We ran G0W0 from r2SCAN on mullite-type Al5O6(BO3) and found that its calculated band gap by G0W0 is 8.33 eV.
When Ni3Ir7 (space group C2/m) is calculated with r2SCAN meta-GGA, the shear modulus is 158 GPa and the Young's modulus is 405 GPa.
We ran the study of a defect (r2SCAN, against HSE06's band edges) on interstitial Cu in Cd4SeS3 (space group Pmn21) and found that its defect's formation energy in mid-gap, under the growth that favours it is 0.62 eV and its interstitial's formation energy in mid-gap, from its element is 0.62 eV.
When Na3AlTe3 (space group P21/c) is calculated with r2SCAN meta-GGA, the energy of formation is -0.98 eV/atom.
When TiTa4W3 (space group R3m) is calculated with r2SCAN meta-GGA, the energy of formation is -0.03 eV/atom.
When Sc5O7 (space group C2/m) is calculated with r2SCAN meta-GGA, the energy of formation is -3.68 eV/atom.
We ran r2SCAN meta-GGA on Y3TaPt12 (space group P4/mmm) and found that its net moment is 0.00 μB/atom.
When β-CsBiS2 (space group P21/c) is calculated with r2SCAN+rVV10, the volume is 33.2 Å³/atom.
We ran r2SCAN meta-GGA on Sr4BiZrV6O22 (space group P1) and found that its energy of formation is -2.87 eV/atom.
When alpha-Zr5Si4 is calculated with r2SCAN meta-GGA, the mean energy of a set of vacancies is 2.31 eV.
When KCu7S4 (space group P1) is calculated with r2SCAN meta-GGA, the volume is 16.3 Å³/atom.
We ran r2SCAN meta-GGA on AuCr7N16 (space group Amm2) and found that its largest atomic moment is 1.95 μB, its magnetisation is 0.11 T and its size of the spin polarisation at Fermi level is 8 %.